DFT results

| Compound | System | Method | ⁶⁹Ga quadrupole coupling constant [MHz] | N↑ − N↓ in the atom's Voronoi cell [electrons] |
|---|---|---|---|---|
| gallium nitride | Ca$_\text{Ga}$–Mn$_\text{Ga}$ complex, charge +1, spin 1, about Cs symmetry, nucleus: Ga with 4 N at 1.92 to 2.02 Å, 3.17 Å from the atom with the most spin, mean of 2 alike | DD-PBE0 on HSE06 geometries | 23.0 | 0.008 |